amorphous Al2O3 with 7.2 OH/nm², reaction [C2H3O2]* + Ru(tmm)(CO)3 → [C2H3O2]Ru(tmm)(CO)2* + CO (Ru(tmm)(CO)3 = tricarbonyl(trimethylenemethane)ruthenium) at a full inhibitor layer of acetic acid (bound by AcOH + OH* → C2H3O2* + H2O; 5.4 per nm²), less one molecule per cell,, 1.11 nm² supercell; rev-vdW-DF2//r2SCAN+rVV10 (remark: not checked against measurements; one patch of a glass that a learned potential made; the reference layer relaxed to a lower form; the slab has a lower form); reaction energy (from the separated reactants to the adsorbed products) 0.74 eV; reaction energy (from the separated reactants to the separated products) 0.97 eV
Mo(OH)_ads → MoO_ads + H_ads on silicon-terminated Mo3Si(110); r2SCAN+rVV10//rev-vdW-DF2 (remark: this method puts whole depositions too far uphill); reaction energy (each species adsorbed separately) -0.01 eV
the reaction CH3C(O)CHC(CH2)O* → CH2C(O)CHC(CH2)O* + H* on Ru(10-15); rev-vdW-DF2 (remark: not checked against measurements); reaction energy (each species adsorbed separately) -0.69 eV
CH3CC_ads → CH2CC_ads + H_ads on silicon-terminated NiSi2(111); rev-vdW-DF2 (remark: not checked against measurements); reaction energy (each species adsorbed separately) 0.29 eV
dissociation of adsorbed CH3CH(CH3)NC(CH2)NCH(CH3)CH3 into adsorbed CH3CH(CH3)NC(CH2)NC(CH3)CH3 and H on the Ni/Si-terminated NiSi(111) surface; rev-vdW-DF2 (remark: not checked against measurements); reaction energy (each species adsorbed separately) -0.10 eV
Si(CH3)3* → Si(CH3)2* + CH3* on Ni(111); RPBE//rev-vdW-DF2 (remark: not checked against measurements); reaction energy (each species adsorbed separately) -0.02 eV
CH3CH2CH2C* dissociation to CH3CH2CHC* + H* at the (110) surface of molybdenum; optB88-vdW//rev-vdW-DF2 (remark: not checked against measurements); reaction energy (each species adsorbed separately) -0.15 eV
tetragonal SrTiO3(001) (clean, SrO-terminated), etch step *OH + *OH → *O + H2O(g) (H2O forming from OH and a neighbouring OH; once the site has reacted with 2 HBr), 1.21 nm² surface cell; r2SCAN+rVV10 (remark: not checked against measurements; the initial surface may have a lower form; the product is barely a minimum); reaction energy (to the adsorbed products, before desorption) 0.39 eV
reaction Ta(NH2)* → Ta* + NH2* on N-terminated ε-TaN(10-11); rev-vdW-DF2 (remark: this method puts whole depositions too far uphill); reaction energy (each species adsorbed separately) 0.20 eV
CH3CH2CH2CH2* dissociation to CH3CH2CHCH2* + H* at the (111) surface of rhodium; r2SCAN+rVV10//rev-vdW-DF2 (remark: not checked against measurements; the slab's lower magnetic state isn't used); reaction energy (each species adsorbed separately) -0.50 eV
amorphous Si3N4 with 4.3×10¹⁴ cm⁻² NH2 and 4.3×10¹⁴ cm⁻² NH, reaction N-H* + CoCp2 → N-Co(C5H5)* + CpH (CoCp2 = bis(cyclopentadienyl)cobalt), 1.16 nm² supercell; rev-vdW-DF2//r2SCAN+rVV10 (remark: not checked against measurements; its edge-sharing tetrahedra may be unusually reactive; its electronic state is in doubt; one patch of a glass that a learned potential made; the slab has a lower form); reaction energy (from the separated reactants to the separated products) 1.72 eV; desorption energy of the gaseous product 1.84 eV
hydrogenated amorphous silicon, with 10% H (modelled as H12Si108), reaction Si-H + H2 → Si-H + H2 of one molecule with one Si-H bond, at one 1.49 Å bond picked for a low transition state, with the attacked Si bonded to 2 H and 2 Si, and the leaving H to 1 Si; PBE0-D3(BJ) on r2SCAN+rVV10 geometries (remark: the same calculation in r2SCAN+rVV10 missed its lab check on reaction energies; a learned potential made the glass; some cells of the glass have a lower form; an exchange, so it measures only a rearrangement of the glass); reaction energy (from the free gas and the empty glass, with the by-product removed to the gas, negative if favourable) 0.00 eV
Langmuir–Hinshelwood step H* + Ti(CH3CH(CH3)O)(NH2)* → CH3CH(CH3)OH* + Ti(NH2)* on TiN(100) (N/Ti-terminated); rev-vdW-DF2 (remark: this method puts whole depositions too far uphill); reaction energy (each species adsorbed separately) 2.04 eV
reaction Ti(N(CH3)2)2* → Ti(N(CH3)2)* + N(CH3)2* on Si-terminated TiSi(210) (axes b < c < a); RPBE//rev-vdW-DF2 (remark: this method puts whole depositions too far uphill); reaction energy (each species adsorbed separately) 0.95 eV
amorphous HfO2 with 6.7 OH per nm², reaction O-[C6H11]* + MoCl5 → O-MoCl4* + [C6H11]Cl at a full inhibitor layer of 3-hexyne (bound by hexyne + H* → C6H11*; 2.5 per nm²), 1.19 nm² cell; HSE06-D3(BJ)//r2SCAN+rVV10 (remark: not checked against measurements; one patch of a glass that a learned potential made); reaction energy (from the separated reactants to the adsorbed products) -1.54 eV
the reaction SiCl* → Cl* + Si* on Si-terminated TaSi2(10-12); optB88-vdW//rev-vdW-DF2 (remark: not checked against measurements); reaction energy (each species adsorbed separately) -0.16 eV